chromium monosilicide (No. 129)
functional: vdW-DF3-opt1
density of states within about 0.4 eV of the Fermi level: 0.457 states/eV per atom

Zn6CuRuCaSr (No. 8)
functional: MS-B86bl
density of states within about 0.4 eV of the Fermi level: 0.434 states/eV per atom

ZnNiCoTi (No. 216), Ir_Co, substitution level 1/8
functional: DFT-PBEsol
density of states within about 0.4 eV of the Fermi level: 0.741 states/eV per atom
spin polarisation near the Fermi level: 1.01 %

SnNi2Sr2Si3 (No. 8)
functional: SOGGA11
density of states within about 0.4 eV of the Fermi level: 0.449 states/eV per atom

Cu3Pt2Co3 (No. 47), Zn_Cu (next to 6 Co, 2 Cu and 4 Pt), substitution level 1/12
functional: DFT-PBEsol
density of states within about 0.4 eV of the Fermi level: 1.119 states/eV per atom
spin polarisation near the Fermi level: -68.05 %
net spin moment of the cell: 24 μB
largest spin moment on one atom: 1.849 μB

RhIr2Mo (No. 63), Mn_Rh, substitution level 1/8
functional: DFT-PBEsol
density of states within about 0.4 eV of the Fermi level: 0.643 states/eV per atom

ScSrSb (No. 129), Va_Sr^{0}, 24-atom host supercell
functional: hybrid DFT (HSE06)
density of states within about 0.4 eV of the Fermi level: 0.713 states/eV per atom

Hf2WIrO8 (Cmm2)
functional: r²SCAN+rVV10
density of states within about 0.4 eV of the Fermi level: 0.171 states/eV per atom

ZnCu4Ca2Ge3 (No. 115)
functional: hybrid DFT (HSE06)
density of states within about 0.4 eV of the Fermi level: 0.329 states/eV per atom

Ga3BaSi (No. 107), Ba_i^{0}, 45-atom host supercell
functional: r²SCAN+SOC
density of states within about 0.4 eV of the Fermi level: 0.296 states/eV per atom

Sc4As3S (No. 65), S_As^{0} (site 1 of 2), 32-atom host supercell
functional: hybrid DFT (HSE06)
density of states within about 0.4 eV of the Fermi level: 0.239 states/eV per atom

Sc8As2Se5S (No. 71)
functional: DFT-PBEsol
density of states within about 0.4 eV of the Fermi level: 0.502 states/eV per atom
energy of mixing from Sc4AsSe3 and Sc4AsS3 in the Cmmm structure: 10.45 meV/atom